Task: estimate the r2SCAN with semicore states result for an O atom (bonded to 2 Ga and 2 Zn at 1.88 to 2.07 Å) in InGaZnO₄ with an amorphous structure (undefected host, quenched structure no. 4) (remark: such values missed their lab check; a learned potential made the glass).
Answer: NQCC C_Q for ¹⁷O 4.09 MHz